compound; space group; method; VRH shear modulus G [GPa]; VRH Young's modulus [GPa]; C11 [GPa]; C12 [GPa]; C13 [GPa]; C33 [GPa]
tetragonal Co3Cu4Ni; P4/mmm; MACE-MPA-0 (machine-learned potential); 67.27; 176.9; 288.0; 78.00; 127.4; 197.0